Crystal  Case  Functional  Remark  Result
In-Ga-Zn oxide (amorphous, 3:2:1 metal atomic ratio)  In atom (bonded to 6 O at 2.07 to 2.48 Å), defect-free, quenched sample 5  HSE06 on r²SCAN geometries  such values missed their lab check, which had only other elements; a learned potential made the glass  quadrupole coupling C_Q of ¹¹⁵In 296 MHz
amorphous In-Zn-O with In:Zn = 2:1  In atom (bonded to 5 O and 1 H; to 5 O without the defect; 2.15 Å from the defect) at two interstitial H from a split H2 (charge 0; as one H on metal and a hydroxyl; the metals nearest to either H are Zn at 1.7 Å, In at 2.1 Å, In at 2.6 Å, In at 2.8 Å and In at 2.9 Å)  HSE06 on r²SCAN geometries  such values missed their lab check, which had only other elements; a learned potential made the glass  quadrupole coupling C_Q of ¹¹⁵In 162 MHz
amorphous In-Ga-Zn oxide (In:Ga:Zn = 4:1:1)  In atom (bonded to 6 O; 2.65 Å from the defect) at interstitial H (charge -1; as a hydroxyl; nearest metals Zn at 2.4 Å, In at 2.7 Å, In at 3.1 Å, Ga at 3.1 Å and Ga at 3.2 Å)  HSE06 on r²SCAN geometries  such values missed their lab check, which had only other elements; a learned potential made the glass; it may ionize in a larger cell; metals trap two of the electrons, and in HSE06 such forms are almost never as stable as charge +1; includes a lasting rearrangement of the glass  quadrupole coupling C_Q of ¹¹⁵In 150 MHz
amorphous In-Zn-O with In:Zn = 5:1  In atom (bonded to 5 O and 1 H; to 6 O without the defect; 2.20 Å from the defect) at an O vacancy holding one H (charge +1; as H on metal; the missing O was bonded to 3 In; nearest metals In at 2.0 Å, In at 2.3 Å, In at 2.3 Å, Zn at 3.0 Å and In at 3.4 Å)  HSE06 on r²SCAN geometries  such values missed their lab check, which had only other elements; a learned potential made the glass  quadrupole coupling C_Q of ¹¹⁵In -347 MHz
amorphous In-Ga oxide (In:Ga = 3:1)  In atom (bonded to 6 O at 2.09 to 2.22 Å), defect-free, quenched sample 7  HSE06 on r²SCAN geometries  such values missed their lab check, which had only other elements; a learned potential made the glass  quadrupole coupling C_Q of ¹¹⁵In 166 MHz
In-Ga-Zn oxide (amorphous, 10:1:1 metal atomic ratio)  In atom (bonded to 5 O; 3.06 Å from the defect) at an O vacancy (charge +2; the missing O was bonded to 4 In; nearest metals In at 2.3 Å, In at 2.5 Å, In at 2.5 Å, In at 3.1 Å and In at 3.6 Å)  LAK on r²SCAN geometries  such values missed their lab check, which had only other elements; a learned potential made the glass  quadrupole coupling C_Q of ¹¹⁵In -330 MHz
In-Ga-Zn oxide (amorphous, 5:1:6 metal atomic ratio)  In atom (bonded to 5 O at 2.06 to 2.65 Å), defect-free, quenched sample 5  HSE06 on r²SCAN geometries  such values missed their lab check, which had only other elements; a learned potential made the glass  quadrupole coupling C_Q of ¹¹⁵In 306 MHz
amorphous In2O3  In atom (bonded to 5 O at 2.08 to 2.23 Å), defect-free, quenched sample 7  DFT-r2SCAN  such values missed their lab check, which had only other elements; a learned potential made the glass  quadrupole coupling C_Q of ¹¹⁵In 279 MHz; field-gradient asymmetry η 0.47